First-principles data

When Pd(C2H3O2)(H2O)3⁺ (aq) (square planar, singlet, ligand bound by 1 carboxyl O; ligand, in any protonation state: acetate) is calculated with B3LYP-D4/C-PCM with no outer waters, the r(O–H) for the most positive H is 0.975 Å, the ZPE is 334.4 kJ mol⁻¹ and the coordination number of the Pd center is 4.
Experimentally, InSb (F-43m) has a defect level below the conduction band of 0.6 meV, or 0.0006 eV (for Te, shallow donor) and a defect level below the conduction band of 0.6 meV, or 0.0006 eV (for Te, donor, Sb site). When tellurium at the antimony position (Te_Sb) in indium(III) antimonide-I is calculated with r²SCAN+rVV10 with HSE06 band edges + a hydrogenic model with r²SCAN's band mass (remark: an unsure finite-size correction; spin-orbit coupling matters here, and is left out; this method missed its lab check), the ε(+1/0) − E_v is 0.36 eV and the E_c − ε(+1/0) is 0.00 eV.